Al₆Ge₅ (R-3c, #167), Cr dopant on an Al site (CrAl), 1 out of 24 by r2SCAN (remark: doubtful: the moment doesn't fit the electron count, so bands are partly filled on this k-mesh) -> net spin magnetisation per cell 3.293 Bohr magnetons, maximum spin magnetic moment on a single atom 3.502 Bohr magnetons
Cr3GaTiSe8 (R3m), neutral Cr vacancy, 26-atom cell by r2SCAN (remark: doubtful: the moment doesn't fit the electron count, so bands are partly filled on this k-mesh) -> net spin magnetisation per cell 12.3 Bohr magnetons, maximum spin magnetic moment on a single atom 2.973 Bohr magnetons
Ga5AlN6 (C222), neutral Ga vacancy (site 1 of 3), 24-atom cell by PBEsol+SOC (remark: doubtful: the moment doesn't fit the electron count, so bands are partly filled on this k-mesh) -> net spin magnetisation per cell 0.569 Bohr magnetons, maximum spin magnetic moment on a single atom 0.195 Bohr magnetons, largest orbital moment magnitude on any atom 0.000 Bohr magnetons
ZnAl₂Se₄ (I4₁/amd, #141), Ti dopant on an Al site (TiAl), 1 out of 8 by PBEsol -> net spin magnetisation per cell 1 Bohr magnetons, maximum spin magnetic moment on a single atom 0.757 Bohr magnetons
Fr₂NaAlCl₆ (Fm-3m, #225), Pb dopant on a Na site (PbNa), 1 out of 4 by r2SCAN -> net spin magnetisation per cell 1 Bohr magnetons, maximum spin magnetic moment on a single atom 0.308 Bohr magnetons
Hf₂Sn₂S₇Se (Pm, #6), Bi dopant on a Sn site (BiSn) (next to 4 S and 2 Se), 1 out of 4 by r2SCAN+D3(BJ) (remark: doubtful) -> net spin magnetisation per cell 0.109 Bohr magnetons, maximum spin magnetic moment on a single atom 0.017 Bohr magnetons
BaHSI (P6₃mc, #186), neutral H vacancy (VH), 32-atom host supercell by PBEsol+SOC -> net spin magnetisation per cell 0.995 Bohr magnetons, largest orbital moment magnitude on any atom 0.005 Bohr magnetons
B8 MgTe, Rh dopant on a Mg site (RhMg), 1 out of 18 by HSE06+SOC -> net spin magnetisation per cell 0.998 Bohr magnetons, maximum spin magnetic moment on a single atom 0.810 Bohr magnetons, largest orbital moment magnitude on any atom 0.117 Bohr magnetons
Nb2C (P-3m1), Mn substituting for Nb, 1 in 18 by HSE06 (remark: doubtful) -> net spin magnetisation per cell 3.114 Bohr magnetons
FeAlF₆ (P-31c, #163), neutral Fe vacancy (VFe), 48-atom host supercell by PBEsol (remark: doubtful: this method may have relaxed the cell to another structure than the given one) -> net spin magnetisation per cell 22 Bohr magnetons, maximum spin magnetic moment on a single atom 3.974 Bohr magnetons
Ca₂AuO₂Br (R-3m, #166), neutral H interstitial (Hᵢ), 24-atom host supercell by r2SCAN (remark: doubtful) -> net spin magnetisation per cell 0.333 Bohr magnetons, maximum spin magnetic moment on a single atom 0.060 Bohr magnetons
Na₂H₂Ni₃P₂O₁₀ (P-1, #2), As dopant on an O site (AsO) (site 3 of 4), 1 out of 20 by LDA (remark: doubtful: the moment doesn't fit the electron count, so bands are partly filled on this k-mesh) -> net spin magnetisation per cell 10.89 Bohr magnetons, maximum spin magnetic moment on a single atom 1.541 Bohr magnetons
Al₂GaB₃N₆ (P31m, #157), neutral B vacancy (VB), 36-atom host supercell by r2SCAN (remark: doubtful: the moment doesn't fit the electron count, so bands are partly filled on this k-mesh) -> net spin magnetisation per cell 1.958 Bohr magnetons, maximum spin magnetic moment on a single atom 0.423 Bohr magnetons
Cs₃Bi₂Br₉ (P-3m1, #164), S dopant on a Br site (SBr) (next to 2 Bi), 1 out of 18 by WC -> net spin magnetisation per cell 1 Bohr magnetons, maximum spin magnetic moment on a single atom 0.304 Bohr magnetons
monoclinic Ga2S3 (Cc), Ta substituting for Ga (site 2 of 2), 1 in 12 by PBEsol -> net spin magnetisation per cell 2 Bohr magnetons, maximum spin magnetic moment on a single atom 0.754 Bohr magnetons
Ba₂AlTaO₆ (R-3m, #166), Cd dopant on an Al site (CdAl) (site 1 of 2), 1 out of 4 by PBEsol -> net spin magnetisation per cell 0.955 Bohr magnetons, maximum spin magnetic moment on a single atom 0.133 Bohr magnetons
Na2BeGeSe4 (I-4), neutral Se-on-Na antisite (site 2 of 2), 32-atom cell by HSE06 (remark: doubtful) -> net spin magnetisation per cell 1 Bohr magnetons, maximum spin magnetic moment on a single atom 0.366 Bohr magnetons
MoOCl₃ (P2₁/c, #14), neutral O vacancy (VO), 40-atom host supercell by r2SCAN -> net spin magnetisation per cell 10 Bohr magnetons, maximum spin magnetic moment on a single atom 2.071 Bohr magnetons
HfSiO4 (I41/amd), Fe substituting for Si, 1 in 8 by DD-RSH-CAM -> net spin magnetisation per cell 4 Bohr magnetons, maximum spin magnetic moment on a single atom 3.881 Bohr magnetons
Li2InGaSe4 (I-4), neutral In vacancy, 40-atom cell by AM05 -> net spin magnetisation per cell 1 Bohr magnetons, maximum spin magnetic moment on a single atom 0.106 Bohr magnetons
NaAuSe2 (P21/c), neutral Au vacancy, 32-atom cell by r2SCAN+D3(BJ) -> net spin magnetisation per cell 0.973 Bohr magnetons, maximum spin magnetic moment on a single atom 0.199 Bohr magnetons
MgPbSSe (P-6m2, #187), P dopant on a S site (PS) (next to 6 Mg), 1 out of 8 by PBEsol (remark: doubtful) -> net spin magnetisation per cell 0.216 Bohr magnetons, maximum spin magnetic moment on a single atom 0.073 Bohr magnetons
SrLa2HfO6 (R3), P substituting for O (next to 1 Hf, 2 La and 1 Sr), 1 in 18 by r2SCAN -> net spin magnetisation per cell 1 Bohr magnetons, maximum spin magnetic moment on a single atom 0.582 Bohr magnetons
TiGeO4 (I41md), neutral Ti vacancy, 48-atom cell by WC (remark: doubtful: the moment doesn't fit the electron count, so bands are partly filled on this k-mesh) -> net spin magnetisation per cell 2.265 Bohr magnetons, maximum spin magnetic moment on a single atom 0.665 Bohr magnetons